First-principles data

Within HSE06-D3(BJ)//r²SCAN+rVV10, the reaction Ru(dmbd)(CO)3 → Ru(dmbd)(CO)2* + CO (Ru(dmbd)(CO)3 = tricarbonyl(2,3-dimethylbutadiene)ruthenium) at a full inhibitor layer of acetic acid (bound by AcOH + NH2* → C2H3O2* + NH3; 4.3 per nm²) on a-Si₃N₄ surface bearing 4.3 NH₂ groups and 4.3 NH groups per nm² (cell footprint 1.16 nm²) (remark: not checked against measurements; its edge-sharing tetrahedra may be unusually reactive; one patch of a glass that a learned potential made; the slab has a lower form) is found to have an energy of the separated products relative to the separated reactants of 1.93 eV.

Within RPBE//rev-vdW-DF2, the reaction Ni(CH3C(O)CC(CH3)O)(acac)* → Ni(acac)* + CH3C(O)CC(CH3)O* on Al/Ni-terminated NiAl(110) (acac: acetylacetonate) (remark: this method puts whole depositions too far uphill) is found to have a ΔE_r (each adsorbed species calculated separately) of -0.42 eV.

Within optB88-vdW//r²SCAN+rVV10, the reaction [C3H8Si]H* + RuO4 → [C3H8Si]ORuO2(OH)* at a full inhibitor layer of (dimethylamino)trimethylsilane (bound by SiMe3(NMe2) + H* → SiC3H9* + C2H7N; 0.7 per nm²) on methylated amorphous SiO₂ with 2.8 × 10¹⁴ Si-CH₃/cm² and 1.4 × 10¹⁴ OH/cm² (SiOCH model) (cell footprint 1.45 nm²) (remark: not checked against measurements; one patch of a glass that a learned potential made; the slab may have a lower form) is found to have a ΔE_r for forming the adsorbed products from the non-interacting reactants of -0.70 eV.

the reaction Ta((CH3)3CNH)(NH2)* → Ta((CH3)3CN)(NH2)* + H* on N-terminated ε-TaN(10-11) was studied in rev-vdW-DF2 (remark: this method puts whole depositions too far uphill), where its ΔE_r (each adsorbed species calculated separately) equals -1.09 eV.

The reaction [C2H2N3]H* + HfCl4 → [C2H2N3]HfCl3* + HCl at a full inhibitor layer of 1,2,4-triazole (bound by triazole → C2H3N3*; 3.8 per nm²) on bare Ru(0001) (1.57 nm² cell) was studied in r²SCAN+rVV10 (remark: not checked against measurements), where its energy of the separated products relative to the separated reactants equals -0.86 eV.

Within r²SCAN+rVV10//rev-vdW-DF2, Nb–ring bond cleavage on Si-terminated NbSi₂(101̄2) (Nb(cyclo[CCHCHCHCH])(CO)₄* → Nb(CO)₄* + cyclo[CCHCHCHCH]*) (remark: this method puts whole depositions too far uphill; the surface itself rearranges) is found to have a ΔE_r (each adsorbed species calculated separately) of -0.92 eV.

The reaction BuSH → C4H9S* + H* (BuSH = butanethiol) on bare molybdenum(110) (cell footprint 1.12 nm²) was studied in r²SCAN+rVV10 (remark: not checked against measurements), where its ΔE_r for forming the adsorbed products from the non-interacting reactants equals -3.77 eV.

Within rev-vdW-DF2, the fragmentation of adsorbed Ru(CH3)Cl3 into RuCl3 and CH3 adspecies on Al-terminated RuAl(100) (remark: this method puts whole depositions too far uphill; a bond is so stretched that an adsorbate may be little more than its pieces) is found to have a ΔE_r (each adsorbed species calculated separately) of 0.25 eV.

Within rev-vdW-DF2//r²SCAN+rVV10, the reaction O-H* + TaCl5 → O-TaCl4* + HCl (first ligand exchange) on m-HfO₂(001) surface hydroxylated with 7.6 bridge-bonded OH per nm² (cell cross-section 1.06 nm² parallel to the surface) (remark: not checked against measurements; other bonds change too) is found to have an overall reaction energy, from separated reactants to separated products of -1.40 eV, an E_rxn with the gaseous product still adsorbed, relative to the separated reactants of -1.85 eV and a desorption energy of the gaseous product of 0.45 eV.

Within optB88-vdW//rev-vdW-DF2, scission of surface-bound SiH₂CH₂CHCH₂ into surface-bound CH₂CHCH₂ and SiH₂ on the Ni/Si termination of NiSi(111) (remark: not checked against measurements) is found to have a ΔE_r (each adsorbed species calculated separately) of -0.50 eV.

Within r²SCAN on r²SCAN+rVV10 geometries, the reaction Al-N + HCl → Al-Cl + H-N of one molecule with one Al-N bond in amorphous AlN network (at one representative 1.89 Å Al–N bond, attacked Al coordinated by 4 N, leaving N by 4 Al at 100°, 121° and 122° to that bond) (remark: the same calculation in r2SCAN+rVV10 missed its lab check on reaction energies; a learned potential made the glass; other bonds change too; the search is unsure in glasses with a metal; the molecule falls apart with no barrier; the attacked bond doesn't fully break) is found to have a Δ_rE relative to the infinitely separated molecule and glass, negative if exoergic of 2.79 eV.

The reaction MoOCl4 → MoCl4* + O* on bare Co(0001) (0.84 nm² cell) was studied in optB88-vdW//r²SCAN+rVV10 (remark: not checked against measurements; other bonds change too; the path was followed in a higher electronic state), where its energy change from isolated reactants to adsorbed products, surface annealed equals -3.29 eV.

Within rev-vdW-DF2, (CH₃)₂NNH₂* → CH₃N(CH₂)NH₂* + H* on Ir(111) (remark: not checked against measurements) is found to have a ΔE_r (each adsorbed species calculated separately) of -0.43 eV.

dissociation of adsorbed C₂H₂ into 2 adsorbed CH on the Si-terminated TaSi₂(101̄2) surface was studied in RPBE//rev-vdW-DF2 (remark: not checked against measurements), where its ΔE_r (each adsorbed species calculated separately) equals -0.33 eV.

The reaction Cl* + H* → HCl(g) (recombinative desorption) at the two atoms of one dimer (Si-Cl and Si-H) on otherwise H-covered Si(001)-2×1, calculated in a cell of four dimers (cell cross-section 1.18 nm² parallel to the surface) was studied in HSE06-D3(BJ)//r²SCAN+rVV10 with a CCSD(T) cluster correction (remark: not checked against measurements), where its ΔE_rxn (separated products) equals 2.99 eV.

The reaction O-H* + hexyne → O-(hexyne·H)* (hexyne = 3-hexyne) on TiN(111), with a full layer of O in the places of the next N, and H on one O in three (0.93 nm² cell) was studied in optB88-vdW//r²SCAN+rVV10 (remark: not checked against measurements), where its ΔE_r for forming the adsorbed products from the non-interacting reactants equals -1.45 eV.

scission of surface-bound Al(CH₂CHCH₂)(C₂H₅) into surface-bound Al(CH₂CHCH₂) and C₂H₅ on the Al/Rh termination of RhAl(110) was studied in r²SCAN+rVV10//rev-vdW-DF2 (remark: this method puts whole depositions too far uphill; a bond is so stretched that an adsorbate may be little more than its pieces), where its ΔE_r (each adsorbed species calculated separately) equals 0.69 eV.

The reaction [C2H3O2]* + Hf(NMe2)4 → NMe2* + [C2H3O2]Hf(NMe2)3* (Hf(NMe2)4 = tetrakis(dimethylamido)hafnium) at a full inhibitor layer of acetic acid (bound by AcOH + OH* → C2H3O2* + H2O; 5.4 per nm²), less one molecule per cell, on amorphous Al₂O₃ surface bearing 7.2 OH groups per nm² (cell footprint 1.11 nm²) was studied in rev-vdW-DF2//r²SCAN+rVV10 (remark: not checked against measurements; in the adsorbed product the ligand only bridges to the surface; one patch of a glass that a learned potential made; the reference layer relaxed to a lower form; the slab has a lower form), where its ΔE_r for forming the adsorbed products from the non-interacting reactants equals -0.49 eV.

Within rev-vdW-DF2, the reaction AlH(CH₃)₂Br* + TiBr₃* → Ti(CH₃)Br₃* + AlH(CH₃)Br* on the Al-terminated Al₃Ti(110) surface (remark: this method puts whole depositions too far uphill; the program warned about an electronic state) is found to have a ΔE_r (each adsorbed species calculated separately) of -0.33 eV.

Within r²SCAN+rVV10, the reaction Mo(NMe2)4 → C8H23MoN4* + H* (by C-H scission; Mo(NMe2)4 = tetrakis(dimethylamido)molybdenum) at a full inhibitor layer of acetic acid (bound by AcOH → C2H3O2* + ½ H2; 7.4 per nm²), less one molecule per cell, on bare tungsten(110) (cell footprint 1.48 nm²) (remark: not checked against measurements; a product has no bond to the surface, and might desorb; the inhibitors move aside, over an unknown barrier) is found to have a ΔE_r for forming the adsorbed products from the non-interacting reactants of 0.32 eV.

Within r²SCAN+rVV10, the reaction Si-O + HBr → Si-Br + H-O of one molecule with one Si-O bond in Si₂₂C₂₂O₃₃H₆₆ model of organosilicate glass (SiCOH) with a methyl-to-silicon ratio of 1 (r(Si–O) = 1.65 Å, θ(Si–O–Si) = 128°, one bond selected for low E_product, attacked Si CN = 3 (O) + 1 (C), leaving O CN = 2 (Si)) (remark: this method missed its lab check on reaction energies; the glass is a bond-switching model) is found to have a Δ_rE relative to the infinitely separated molecule and glass, negative if exoergic of -0.27 eV.

Within RPBE//rev-vdW-DF2, the reaction CH3NCH2* → CH3N* + CH2* on Si-terminated CoSi2(111) (remark: not checked against measurements) is found to have a ΔE_r (each adsorbed species calculated separately) of 0.16 eV.

Within RPBE//rev-vdW-DF2, N₂H₄* dissociation to 2 NH₂* on Rh(111) pre-covered with 4.0 Cl atoms/nm² (1.01 nm² of surface per periodic cell) (remark: not checked against measurements) is found to have a ΔE_r (each adsorbed species calculated separately) of -0.91 eV.

Within rev-vdW-DF2, the reaction CH3CH2CHC* → CH3CHCHC* + H* on Ni(111) (remark: not checked against measurements) is found to have a ΔE_r (each adsorbed species calculated separately) of 0.09 eV.

the dissociation step TiF(a) → Ti(a) + F(a) on the C49-TiSi₂(021) slab terminated by Si (bulk cell a < c < b) was studied in r²SCAN+rVV10//rev-vdW-DF2 (remark: this method puts whole depositions too far uphill), where its ΔE_r (each adsorbed species calculated separately) equals 0.84 eV.

Within r²SCAN+rVV10//rev-vdW-DF2, the reaction SiFCH3* → SiCH3* + F* on Si-terminated Mo3Si(110) (remark: not checked against measurements) is found to have a ΔE_r (each adsorbed species calculated separately) of -0.07 eV.

Within rev-vdW-DF2//r²SCAN+rVV10, the etch step (*Si)2GeCl2 + Cl(g) → (*Si)GeCl3 + *Si• (Cl• breaking the Ge-Si back bond, from the Ge side; once the site has reacted with 1 Cl2) on Si₀.₅Ge₀.₅(100) (2×1) reconstruction with one Cl on each atom of the dimers (initial bond lengths at one Ge site: Ge–Cl 2.14 and 2.24 Å, Ge–Si 2.37 and 2.46 Å, cell area 1.22 nm²) (remark: not checked against measurements; includes the strain of a crowded layer; one random arrangement of the alloy; the path was followed in a higher electronic state; without the halogen atom's spin-orbit coupling) is found to have a ΔE_rxn (separated reactants → product) of -1.92 eV.

Within HSE06-D3(BJ)//r²SCAN+rVV10, the reaction O-H* + BCl3 → O-BCl2* + HCl (first ligand exchange) on hydroxylated monoclinic ZrO2(-111), with 4.5 bridging OH per nm² (1.33 nm² cell) (remark: not checked against measurements; other bonds change too) is found to have an overall reaction energy, from separated reactants to separated products of -2.76 eV, an E_rxn with the gaseous product still adsorbed, relative to the separated reactants of -3.31 eV and a desorption energy of the gaseous product of 0.55 eV.

Within r²SCAN+rVV10, the reaction Ta-O + HF → Ta-F + H-O of one molecule with one Ta-O bond in amorphous Ta₂O₅ network (scissile bond of 1.89 Å chosen to give a low-energy product, attacked Ta center 6-fold coordinated by O, departing O 2-fold by Ta with a bond angle of 151°) (remark: this method missed its lab check on reaction energies; a learned potential made the glass; other bonds change too; the search is unsure in glasses with a metal; the molecule splits at another bond first; the attacked bond doesn't fully break) is found to have a Δ_rE relative to the infinitely separated molecule and glass, negative if exoergic of -1.42 eV.

The reaction Si-O + H2O → Si-OH + H-O of one molecule with one Si-O bond in amorphous CaMgSi₂O₆ network (local geometry of one site picked for a low-energy final state: 1.91 Å bond from the attacked Si (5 O ligands) to the leaving O (bound to 2 Si and 1 Mg, angles to the bond 93° and 138°)) was studied in r²SCAN+rVV10 (remark: this method missed its lab check on reaction energies; a learned potential made the glass; other bonds change too; the search is unsure in glasses with a metal), where its Δ_rE relative to the infinitely separated molecule and glass, negative if exoergic equals -1.07 eV.

the reaction Si₃H₈* + Br* → SiH₃SiH₂SiH₂* + HBr* on Si-terminated tetragonal MoSi₂(112) was studied in RPBE//rev-vdW-DF2 (remark: not checked against measurements), where its ΔE_r (each adsorbed species calculated separately) equals 0.66 eV.

Within RPBE//rev-vdW-DF2, the elementary step Si₂Cl₆* → 2SiCl₃* on silicon-terminated PtSi(011) (indexed with b < a < c) (remark: not checked against measurements) is found to have a ΔE_r (each adsorbed species calculated separately) of -1.48 eV.